{"formula": "monoclinic ZrO2", "sg": "P21/c", "case": "Al on Zr's site, charge +1, spin 1, about C1 symmetry, nucleus: Zr with 7 O at 2.03 to 2.28 Å, 2.28 Å from the atom with the most spin", "xc": "r2SCAN on HSE06 geometries", "remark": "a lower, rearranged state exists", "quadrupole coupling eQVzz/h of ⁹¹Zr [MHz]": -42.6, "net spin on the atom (in its Voronoi cell) [electrons]": -0.023}